Calculated properties

1. ZnCu4La5 (space group P4/mmm): r2SCAN+D4 electronic DOS in a window of about ±0.2 eV centered on the Fermi energy 0.857 states/eV per atom
2. HgAu2SiSSe3 (space group Cm): GGA-PBEsol a 8.561 angstrom, unit-cell edge length b 8.033 angstrom, unit cell dimension c 6.890 angstrom, crystallographic density Dx 7.862 g cm⁻³, average nearest-neighbor distance 2.325 angstrom, β (conventional cell) 127.4 deg
3. Al8W3 (space group C2/m): r2SCAN+SOC enthalpy of formation -0.18 eV atom⁻¹
4. MgNi2P2 (space group I4/mmm): GGA-PBEsol elastic stiffness coefficient c33 264.6 GPa, elastic stiffness coefficient c44 40.74 GPa, isotropic Poisson ratio (VRH) 0.363, longitudinal sound speed in the polycrystalline material 6.299 km s⁻¹, isotropic aggregate VS 2.920 km s⁻¹, elastic-constant Debye temperature TD 416.2 K
5. rock-salt thorium monocarbide (001) surface, 13.2 Å thick layer: HSE (remark: doubtful: it includes the strain energy of another functional's geometry) E_surf 0.90 J/m^2
6. Sn2Pb3Se2Te3 (100) surface (space group C2/m), 6.4 Å thick layer: GGA-PBEsol calculated energy gap 0.15 eV
7. AuSb3Se3 (space group P2_1/m): r²SCAN electronic DOS in a window of about ±0.4 eV centered on the Fermi energy 0.323 states/eV per atom
8. Al2Pt2Ba (100) surface (space group P4/nmm), 6.6 Å thick layer: HSE E_vac − EF 3.37 eV